Calculated properties

PBEsol ΔSCF on r2SCAN+rVV10 geometries gives a surface Ir atom (bonded to 9 Ir, and to Cl of the adsorbate; 1.2 Å below the adsorbate-free surface's top heavy atom; one of 3 alike) beside reacted SiCl4 (split into Cl3Si (on Ir and O) and Cl (on Ir)) on Ir(111) surface with a 1/4 ML (2×2) oxygen overlayer in fcc hollow sites (0.98 nm⁻² coverage) (remark: its lab check passed, but had no case like this; other products may be lower) an Ir 4f7/2 BE (vs. EF, one-point calibration to experiment) of 60.42 eV and a XPS chemical shift of Ir 4f7/2 from the substrate component of -0.39 eV.